Calculated properties

Within r2SCAN+rVV10//rev-vdW-DF2, CCOH* on Cu(111) (remark: the same calculation in rev-vdW-DF2 missed its lab check) is found to have a formation energy (against CH4(g), H2O(g) and H2(g)) of 4.75 eV.

An O atom (neighbours Ga at 1.92 Å (which has 4 O), Zn at 1.98 Å (3 O), In at 2.13 Å (5 O); 2.26 Å from the defect) at an O vacancy holding one H (charge 0; as H on metal; the missing O was bonded to 2 Ga and 2 Zn; nearest metals Zn at 1.4 Å, Ga at 1.9 Å, Ga at 2.3 Å, Zn at 2.6 Å and Zn at 3.0 Å) in amorphous phase of In-Ga-Zn-O with 1:1:4 cation stoichiometry was studied in r²SCAN (remark: not checked against measurements; a learned potential made the glass; this form is never the stable one in HSE06), where its isotropic ¹⁷O hyperfine coupling equals -14.6 MHz, its principal ¹⁷O hyperfine value (smallest in size) equals -1.3 MHz, its principal ¹⁷O hyperfine value (middle in size) equals -2.2 MHz and its principal ¹⁷O hyperfine value (largest in size) equals -40.2 MHz.

An N atom (in C2H8NOSi; bonded to 2 C and Si) of the adsorbed product of the step O-SiH(NMe2)2* + H2O → O-SiH(NMe2)(OH)* + HNMe2 (earlier: SiH(NMe2)3 binds at O-H and loses NMe2 as HNMe2) on α-cristobalite SiO₂(101) with 4.9 Q³ silanols/nm² (surface coverage 0.61 nm⁻²) was studied in PBEsol ΔSCF on r2SCAN+rVV10 geometries (remark: not checked against measurements; the product may have lower forms), where its core-level N 1s binding-energy shift (relative to N bonded to 2 C and Si in gaseous SiH(NMe2)3) equals 0.44 eV.

Dichlorobis(cyclopentadienyl)hafnium adsorbed on a full inhibitor layer of bis(dimethylamino)dimethylsilane (bound by SiMe2(NMe2)2 + H* → SiC4H12N* + C2H7N; 1.7 per nm²), less one molecule per cell, on a-HfO₂ (6.7 OH/nm²) (supercell area 1.19 nm², p_gas = 10 Pa) was studied in transition-state theory on ωB97M-V//r2SCAN+rVV10 (remark: not checked against measurements; one patch of a glass that a learned potential made; with estimated vibrations), where its log10 of the equilibrium fractional coverage by the intact molecule, ignoring reactions (250 °C) equals -0.7.

A Ga atom (bonded to 5 O; 2.54 Å from the defect) at interstitial H (charge +1; as a hydroxyl; nearest metals Zn at 2.5 Å, Ga at 2.5 Å, In at 2.6 Å, Zn at 2.6 Å and In at 2.9 Å) in glassy InGaZnO₄ was studied in LAK on r2SCAN geometries (remark: such values missed their lab check; a learned potential made the glass; includes a lasting rearrangement of the glass), where its quadrupole coupling C_Q of ⁷¹Ga equals -17.3 MHz.

A free-standing 1.56 nm diameter [111] nanowire of IrAl (Pm-3m) (74 atoms per repeat, as Al37Ir37, 300 K, current along the wire) was studied in RPBE on rescaled r2SCAN geometries (remark: not checked against measurements; the k-mesh may miscount a channel), where its ballistic conductance (Fermi level shifted by -0.2 eV) equals 7.28 G₀, its ballistic conductance (Fermi level shifted by -0.1 eV) equals 10.5 G₀, its ballistic conductance (Fermi level shifted by +0.1 eV) equals 8.32 G₀ and its ballistic conductance (Fermi level shifted by +0.2 eV) equals 7.70 G₀.

SiH₂OH* on Ru(101̄1) was studied in rev-vdW-DF2 (remark: this method missed its lab check; some starts fell apart, so it may be short-lived), where its formation energy (against H2O(g), SiH4(g) and H2(g)) equals -3.39 eV.

Within r²SCAN, an O–O defect pair (Oᵢ–Oᵢ) in baddeleyite (ZrO₂) (net charge -2 e) is found to have a Bader charge of O (mean over 2 atoms 3.0 Å from the defect's centre) of -1.34 e, a Bader charge of O (one atom 3.1 Å from the defect's centre) of -1.29 e, a Bader charge of O (one atom 3.4 Å from the defect's centre) of -1.37 e, a Bader charge of O (one atom 3.5 Å from the defect's centre) of -1.36 e and a Bader charge of Zr (one atom 4.6 Å from the defect's centre) of 2.65 e.

the gas-phase reaction AlH(CH3)Cl → Al(CH2)Cl + H2 was studied in ωB97M-V//PBE0-D3(BJ) (remark: not checked against measurements), where its reaction enthalpy at 298 K equals 305.1 kJ/mol.

Within rev-vdW-DF2, an adlayer of acac on Ir(211) (1.82 nm² cell, acac: acetylacetonate) is found to have a work function (0.5 per nm²) of 4.82 eV, a mean Bader charge per adsorbate (0.5 per nm²) of -0.48 e, a work function (1.1 per nm²) of 4.29 eV, a mean Bader charge per adsorbate (1.1 per nm²) of -0.52 e, a work function (1.6 per nm²) of 4.23 eV and a mean Bader charge per adsorbate (1.6 per nm²) of -0.57 e.

The etch step (*Si)SiCl3 + Cl(g) → *Si• + SiCl4(g) (Cl• breaking the last Si-Si back bond; once the site has reacted with 2 HCl) on Si(111), with one H on each top Si atom (1.15 nm² cell) was studied in RPBE//r2SCAN+rVV10 (remark: r2SCAN+rVV10 missed its lab check on barriers; a barrierless path may exist; its electronic state is in doubt; semilocal DFT tends to lower or remove radicals' barriers; the path was followed in a higher electronic state; without the halogen atom's spin-orbit coupling), where its transition-state energy (relative to the separated reactants) equals 0.12 eV.

Within scalar-relativistic MP2, the vanadium–mercury neutral-atom pair in isolation (collision treated classically, repulsive wall only, lowest state found, as a function of relative translational energy) (remark: not checked against measurements) is found to have a momentum-transfer cross section (at 100 eV) of 4.59 Å².